formula	symmetry	method	result
K4La3NpTe8	R-3m	r2SCAN+rVV10 shifted to the HSE06 gap	refractive index at long wavelengths 2.45; electronic permittivity 6.00; refractive index at 589 nm 2.80; birefringence at long wavelengths 0.205; birefringence at 589 nm 0.439; onset of direct absorption at 1 per μm 1.93 eV
bismuth orthophosphate	Pmn2₁	r2SCAN shifted to the HSE06 gap+SOC	refractive index at long wavelengths 2.02; electronic permittivity 4.08; refractive index at 589 nm 2.09; birefringence at long wavelengths 0.008; birefringence at 589 nm 0.016; Abbe number 20